Calculated properties

With ωB97M-V//ωB97X-D3(BJ), we obtain for an intermediate in the gas-phase ligand metathesis ReF$_6$ + AlH(CH$_3$)$_2$ → ReHF$_5$ + Al(CH$_3$)$_2$F (2S+1 = 2, both reacting bonds (old and new) present) (remark: not checked against measurements; strong spin-orbit coupling is left out) an enthalpy change from the free reactants at 298 K of -138.0 kJ mol⁻¹.
With PBE0-D3(BJ)//ωB97X-D3(BJ), we obtain for the prereaction complex for the ligand exchange WH$_2$(O)F$_2$(g) + AlH$_3$(g) → WH$_3$(O)F(g) + AlH$_2$F(g) (total electron spin 0) (remark: not checked against measurements) an enthalpy change from the free reactants at 298 K of -156.2 kJ mol⁻¹.
With ωB97M-V//ωB97X-D3(BJ), we obtain for the encounter complex of MoI$_4$ and SiH$_2$ preceding the gas-phase insertion that yields Mo(SiH$_2$I)I$_3$ (2S+1 = 3) (remark: not checked against measurements) an enthalpy change from the free reactants at 298 K of -107.1 kJ mol⁻¹.
Calculations on the product complex of the gas-phase protolysis Ru(C2H5)Cp(CO)2 + HBr → Ru(C2H5)Br(CO)2 + CpH (total electron spin 0) with ωB97M-V//ωB97X-D3(BJ) (remark: not checked against measurements) yield an enthalpy change from the free reactants at 298 K of -6.5 kJ mol⁻¹.
With PW6B95-D3(BJ)//ωB97X-D3(BJ), we obtain for the prereaction complex for the ligand exchange RhH$_2$Cl(g) + SiH$_4$(g) → RhH$_3$(g) + SiH$_3$Cl(g) (total electron spin 0) (remark: not checked against measurements) an enthalpy change from the free reactants at 298 K of -130.0 kJ mol⁻¹.
Calculations on the reactant complex of the gas-phase oxidative addition IrCl(CO)2 + CH4 → IrH(CH3)Cl(CO)2 (singlet) with ωB97M-V//ωB97X-D3(BJ) (remark: not checked against measurements) yield an enthalpy change from the free reactants at 298 K of -37.6 kJ mol⁻¹.
Calculations on an intermediate of the gas-phase oxidative addition CuI + CH4 → CuH(CH3)I (singlet, with both the old and the new bonds) with ωB97M-V//ωB97X-D3(BJ) (remark: not checked against measurements) yield an enthalpy change from the free reactants at 298 K of -52.6 kJ mol⁻¹.
With PW6B95-D3(BJ)//ωB97X-D3(BJ), we obtain for the encounter complex of InCl₃ and (CH₃)₂NNH₂ in the gas-phase protolysis yielding In(CH₃N(CH₃)NH)Cl₂ and HCl (singlet spin state) (remark: not checked against measurements) an enthalpy change from the free reactants at 298 K of -133.8 kJ mol⁻¹.